| Compound | Symmetry | System | Functional | Enthalpy of formation [eV atom⁻¹] |
|---|---|---|---|---|
| monoclinic Cd8Se3Te5 | Pm | Pm order with 46% unlike pairs | MACE-MPA-0 (machine-learned potential) | -0.5 |
| trigonal Ge2SbInS5 | P3m1 | - | rVV10 | -0.4 |